Computed values

When one Sn atom on free-standing pristine monolayer 1H-MoTe2 is calculated with r2SCAN+rVV10 (remark: this method missed its lab check; a lower state that displaces an atom of the sheet isn't counted), the adsorption energy at the most stable site, relative to the isolated atom (positive = bound) is 1.20 eV and the formation energy at the most stable site, referenced to bulk Sn is 2.19 eV. We ran r2SCAN+rVV10 on one Au atom on free-standing monolayer 1T-HfSe2 with one Se vacancy in the upper face (remark: this method missed its lab check) and found that its adsorption energy at the most stable site, relative to the isolated atom (positive = bound) is 4.80 eV, its saddle-point energy for permeation relative to the free atom is -0.92 eV, its formation energy at the most stable site, referenced to bulk Au is -0.99 eV, its energy change on moving one Au atom from the bulk to the transition state for crossing the sheet is 2.89 eV, its ΔE<sub>min</sub> (ref. adatom on pristine sheet) is -3.37 eV and its energy of the penetration transition state referenced to the adatom on the pristine sheet is 0.51 eV. We ran r²SCAN on the substitutional Ga-In pair (both on Ag sites) in Ag (Fm-3m, #225) (separated by 4.14 Å, their lattice sites by 4.11 Å, 4 host atoms adjacent to both, 108-site supercell) (remark: this method missed its lab check on indium's pairs in Cu and Ag; may not be converged with the k-mesh) and found that its pair binding energy (positive when binding is favorable) is -0.022 eV. When Al/1H-WSe<sub>2</sub> free-standing monolayer with two adjacent top-face Se monovacancies (one Al atom) is calculated with RPBE on r2SCAN+rVV10 geometries (remark: the same calculation in r2SCAN+rVV10 missed its lab check), the adsorption energy at the most stable site, relative to the isolated atom (positive = bound) is 2.03 eV, the saddle-point energy for permeation relative to the free atom is 0.56 eV, the ΔE<sub>min</sub> (ref. adatom on pristine sheet) is -1.65 eV and the energy of the penetration transition state referenced to the adatom on the pristine sheet is 0.94 eV. We ran rev-vdW-DF2 on r2SCAN+rVV10 geometries on single V atom on freestanding 1H-MoS<sub>2</sub> monolayer with an S divacancy formed by removing the top and bottom S atoms of one column (remark: the same calculation in r2SCAN+rVV10 missed its lab check) and found that its adsorption energy at the most stable site, relative to the isolated atom (positive = bound) is 4.11 eV, its saddle-point energy for permeation relative to the free atom is -1.78 eV, its ΔE<sub>min</sub> (ref. adatom on pristine sheet) is -1.46 eV and its energy of the penetration transition state referenced to the adatom on the pristine sheet is 0.88 eV. We ran RPBE on r2SCAN+rVV10 geometries on Re single atom on freestanding 1H-MoS<sub>2</sub> (monolayer) with a 21.8° tilt grain boundary of 5-7 dislocation cores and Mo-Mo bonds (remark: the same calculation in r2SCAN+rVV10 missed its lab check; a second code binds it more weakly) and found that its adsorption energy at the most stable site, relative to the isolated atom (positive = bound) is 5.08 eV. We ran rev-vdW-DF2 on r2SCAN+rVV10 geometries on one Mn atom on free-standing pristine hexagonal bilayer SiO2 (remark: the same calculation in r2SCAN+rVV10 missed its lab check) and found that its adsorption energy at the most stable site, relative to the isolated atom (positive = bound) is 0.13 eV and its saddle-point energy for permeation relative to the free atom is 0.87 eV. When one S atom on free-standing graphene with a divacancy is calculated with r2SCAN+rVV10 (remark: barely checked against measurements), the adsorption energy at the most favorable site (isolated-atom reference, positive if exothermic) is 6.10 eV. We ran RPBE on r2SCAN+rVV10 geometries on Ir/1H-WS<sub>2</sub> free-standing monolayer with two adjacent top-face S monovacancies (one Ir atom) (remark: the same calculation in r2SCAN+rVV10 missed its lab check) and found that its adsorption energy at the most stable site, relative to the isolated atom (positive = bound) is 4.75 eV and its ΔE<sub>min</sub> (ref. adatom on pristine sheet) is -2.69 eV. We ran r²SCAN on the substitutional-interstitial Si-O pair (Si on the Al site) in Al (Fm-3m, #225) (108-site supercell, pair separation 4.41 Å, 1 common host neighbor, O coordinated by 4 Al) (remark: not checked against measurements) and found that its pair binding energy (positive when binding is favorable) is -0.007 eV. We ran r2SCAN+rVV10 on lone silver adatom on suspended monolayer 1H-WSe<sub>2</sub> with one W and three of its coordinating Se atoms missing, cut from the upper surface (remark: this method missed its lab check) and found that its adsorption energy at the most stable site, relative to the isolated atom (positive = bound) is 2.70 eV, its saddle-point energy for permeation relative to the free atom is -2.46 eV, its formation energy at the most stable site, referenced to bulk Ag is 0.46 eV, its energy change on moving one Ag atom from the bulk to the transition state for crossing the sheet is 0.71 eV, its ΔE<sub>min</sub> (ref. adatom on pristine sheet) is -1.99 eV and its energy of the penetration transition state referenced to the adatom on the pristine sheet is -1.75 eV. We ran r2SCAN+rVV10 on one Ni atom on unsupported monolayer h-BN with a hole formed by removing one N and its three neighbours, its 6 rim atoms replaced with O (remark: this method missed its lab check) and found that its adsorption energy at the most stable site, relative to the isolated atom (positive = bound) is 0.71 eV, its saddle-point energy for permeation relative to the free atom is -0.18 eV, its formation energy at the most stable site, referenced to bulk Ni is 4.14 eV, its energy change on moving one Ni atom from the bulk to the transition state for crossing the sheet is 4.67 eV, its ΔE<sub>min</sub> (ref. adatom on pristine sheet) is -0.05 eV and its energy of the penetration transition state referenced to the adatom on the pristine sheet is 0.48 eV. When Bi single atom on defective free-standing 1H-MoS<sub>2</sub> monolayer with a seven-atom vacancy (1 Mo + its 6 S neighbours) is calculated with RPBE on r2SCAN+rVV10 geometries (remark: the same calculation in r2SCAN+rVV10 missed its lab check; the empty opening is metastable), the adsorption energy at the most stable site, relative to the isolated atom (positive = bound) is 5.61 eV and the ΔE<sub>min</sub> (ref. adatom on pristine sheet) is -5.66 eV. When a single Pd adatom on suspended single-layer 1H-MoS<sub>2</sub> containing one S vacancy in its upper face, at 4% biaxial tension is calculated with r2SCAN+rVV10 (remark: this method missed its lab check), the adsorption energy at the most stable site, relative to the isolated atom (positive = bound) is 4.85 eV, the saddle-point energy for permeation relative to the free atom is -1.16 eV, the formation energy at the most stable site, referenced to bulk Pd is -0.42 eV, the energy change on moving one Pd atom from the bulk to the transition state for crossing the sheet is 3.28 eV, the ΔE<sub>min</sub> (ref. adatom on pristine sheet) is -1.97 eV and the energy of the penetration transition state referenced to the adatom on the pristine sheet is 1.73 eV. When one Li atom on unsupported monolayer h-BN with a hole formed by removing one N and its three neighbours, its 6 rim atoms replaced with O is calculated with r2SCAN+rVV10 (remark: this method missed its lab check), the adsorption energy at the most stable site, relative to the isolated atom (positive = bound) is 0.98 eV, the formation energy at the most stable site, referenced to bulk Li is 0.64 eV and the ΔE<sub>min</sub> (ref. adatom on pristine sheet) is -0.83 eV. We ran RPBE on r2SCAN+rVV10 geometries on one Ir atom on free-standing pristine monolayer 1T-SnS2 (remark: the same calculation in r2SCAN+rVV10 missed its lab check) and found that its adsorption energy at the most stable site, relative to the isolated atom (positive = bound) is 4.99 eV and its saddle-point energy for permeation relative to the free atom is -3.13 eV. When free-standing pristine h-BN monolayer with one In adatom is calculated with rev-vdW-DF2 on r2SCAN+rVV10 geometries (remark: the same calculation in r2SCAN+rVV10 missed its lab check), the adsorption energy at the most stable site, relative to the isolated atom (positive = bound) is 0.29 eV and the saddle-point energy for permeation relative to the free atom is 8.69 eV. We ran HSE06+rVV10 on r2SCAN+rVV10 geometries on one Ru atom on free-standing pristine monolayer h-BN, at 4% biaxial tension (remark: the same calculation in r2SCAN+rVV10 missed its lab check) and found that its adsorption energy at the most stable site, relative to the isolated atom (positive = bound) is 1.17 eV and its saddle-point energy for permeation relative to the free atom is 3.61 eV. We ran r²SCAN on interstitial O paired with F sitting off-centre in the Mo vacancy in Mo (Im-3m, #229) (supercell of 108 sites, d(F–O) = 2.58 Å, no host neighbors in common, CN(F–Mo) = 4, CN(O–Mo) = 5) (remark: not checked against measurements; may include binding to the vacancy beside F; the interaction reaches far, so further shells and periodic images may matter) and found that its pair binding energy (positive when binding is favorable) is 1.341 eV. When one Nb atom on a free-standing pristine HfS<sub>2</sub> monolayer with the octahedral 1T structure is calculated with rev-vdW-DF2 on r2SCAN+rVV10 geometries (remark: the same calculation in r2SCAN+rVV10 missed its lab check; may not be converged), the adsorption energy at the most stable site, relative to the isolated atom (positive = bound) is 5.27 eV and the saddle-point energy for permeation relative to the free atom is -2.58 eV. We ran r2SCAN+rVV10 on individual Cs atom on free-standing graphene with a pore-6 defect (six atoms of one ring removed) and 6 O substitutionals on the rim sites (remark: this method missed its lab check) and found that its adsorption energy at the most stable site, relative to the isolated atom (positive = bound) is 2.38 eV, its saddle-point energy for permeation relative to the free atom is -2.05 eV, its formation energy at the most stable site, referenced to bulk Cs is -1.60 eV, its energy change on moving one Cs atom from the bulk to the transition state for crossing the sheet is -1.28 eV, its ΔE<sub>min</sub> (ref. adatom on pristine sheet) is -0.63 eV and its energy of the penetration transition state referenced to the adatom on the pristine sheet is -0.31 eV. We ran HSE06+rVV10 on r2SCAN+rVV10 geometries on lone indium atom on a free-standing one-layer 1T-TiS<sub>2</sub> membrane with two S vacancies, one in each face and as near each other as possible (remark: the same calculation in r2SCAN+rVV10 missed its lab check; includes a lasting relaxation of the sheet; the empty opening is metastable; a site away from the opening is lower) and found that its adsorption energy at the most stable site, relative to the isolated atom (positive = bound) is 3.09 eV and its ΔE<sub>min</sub> (ref. adatom on pristine sheet) is -0.30 eV. When one Ru atom on free-standing pristine monolayer 1H-MoS2, at 2% biaxial tension is calculated with r2SCAN+rVV10 (remark: this method missed its lab check), the adsorption energy at the most stable site, relative to the isolated atom (positive = bound) is 2.97 eV, the saddle-point energy for permeation relative to the free atom is -0.72 eV, the formation energy at the most stable site, referenced to bulk Ru is 3.71 eV and the energy change on moving one Ru atom from the bulk to the transition state for crossing the sheet is 5.95 eV. We ran rev-vdW-DF2 on r2SCAN+rVV10 geometries on one Sr atom on an ideal, vacancy-free hexagonal bilayer SiO<sub>2</sub> film (free-standing) (remark: the same calculation in r2SCAN+rVV10 missed its lab check) and found that its adsorption energy at the most stable site, relative to the isolated atom (positive = bound) is 0.45 eV and its saddle-point energy for permeation relative to the free atom is 1.16 eV. When one Rh atom on suspended single-layer 1H-MoTe<sub>2</sub> containing one Mo vacancy is calculated with HSE06+rVV10 on r2SCAN+rVV10 geometries (remark: the same calculation in r2SCAN+rVV10 missed its lab check), the adsorption energy at the most stable site, relative to the isolated atom (positive = bound) is 8.39 eV, the saddle-point energy for permeation relative to the free atom is -3.75 eV, the ΔE<sub>min</sub> (ref. adatom on pristine sheet) is -5.59 eV and the energy of the penetration transition state referenced to the adatom on the pristine sheet is -0.94 eV. We ran HSE06+rVV10 on r2SCAN+rVV10 geometries on one Hf atom on free-standing monolayer 1T-SnS2 with one S vacancy in the upper face (remark: the same calculation in r2SCAN+rVV10 missed its lab check; a lower state that displaces an atom of the sheet isn't counted) and found that its adsorption energy at the most stable site, relative to the isolated atom (positive = bound) is 9.44 eV and its ΔE<sub>min</sub> (ref. adatom on pristine sheet) is -3.08 eV. When single W atom on defective monolayer h-BN (free-standing, single N vacancy) is calculated with rev-vdW-DF2 on r2SCAN+rVV10 geometries (remark: the same calculation in r2SCAN+rVV10 missed its lab check), the adsorption energy at the most stable site, relative to the isolated atom (positive = bound) is 4.96 eV, the saddle-point energy for permeation relative to the free atom is -2.39 eV, the ΔE<sub>min</sub> (ref. adatom on pristine sheet) is -4.62 eV and the energy of the penetration transition state referenced to the adatom on the pristine sheet is -2.05 eV. When Pt single atom + V_Se(top) in free-standing InSe monolayer is calculated with r2SCAN+rVV10 (remark: this method missed its lab check), the adsorption energy at the most stable site, relative to the isolated atom (positive = bound) is 7.19 eV, the saddle-point energy for permeation relative to the free atom is -3.90 eV, the formation energy at the most stable site, referenced to bulk Pt is -1.08 eV and the energy change on moving one Pt atom from the bulk to the transition state for crossing the sheet is 2.21 eV. When one V atom on free-standing monolayer 1T-PtSe2 with one Se vacancy in the upper face is calculated with r2SCAN+rVV10 (remark: this method missed its lab check; a lower state that displaces an atom of the sheet isn't counted), the adsorption energy at the most stable site, relative to the isolated atom (positive = bound) is 5.09 eV, the formation energy at the most stable site, referenced to bulk V is -0.18 eV and the ΔE<sub>min</sub> (ref. adatom on pristine sheet) is -2.15 eV. We ran RPBE on rescaled r2SCAN geometries on the substitutional-interstitial Ti-C pair (Ti on the Ru site) in Ru (P6<sub>3</sub>/mmc, #194) (96-site supercell, pair separation 4.52 Å, 1 common host neighbor, C coordinated by 6 Ru) (remark: not checked against measurements; may not be converged with the k-mesh) and found that its pair binding energy (positive when binding is favorable) is 0.042 eV. We ran rev-vdW-DF2 on r2SCAN+rVV10 geometries on single Fe atom on defective monolayer h-BN (free-standing, single N vacancy) (remark: the same calculation in r2SCAN+rVV10 missed its lab check) and found that its adsorption energy at the most stable site, relative to the isolated atom (positive = bound) is 4.28 eV, its saddle-point energy for permeation relative to the free atom is -1.28 eV, its ΔE<sub>min</sub> (ref. adatom on pristine sheet) is -3.99 eV and its energy of the penetration transition state referenced to the adatom on the pristine sheet is -0.99 eV. When single Pt atom on freestanding pristine monolayer GaS is calculated with rev-vdW-DF2 on r2SCAN+rVV10 geometries (remark: the same calculation in r2SCAN+rVV10 missed its lab check), the adsorption energy at the most stable site, relative to the isolated atom (positive = bound) is 5.05 eV and the saddle-point energy for permeation relative to the free atom is -2.64 eV.